| compound | space group | case | functional | result |
|---|---|---|---|---|
| monoclinic BaBeGeO₄ | Cm | - | SevenNet-0+D3(BJ) (machine-learned potential) | formation energy -2.51 eV/atom |
| GaAl3P2Sb2 | P-4m2 | - | DFT-r2SCAN | lowest optical phonon at the zone centre (negative if imaginary) 58.00 cm⁻¹ |
| rhombohedral Hf₂Pt₃Al | R3̄m | - | MACE-MPA-0 (machine-learned potential) | bulk modulus 184 GPa |
| trigonal GeSi₂ | P3̄m1 | ε_biax = -0.5% in the (0001) plane | GFN1-xTB (tight binding) | energy relative to the unstrained cell 0.612 meV/atom; mean in-plane stress, positive in tension -0.857 GPa |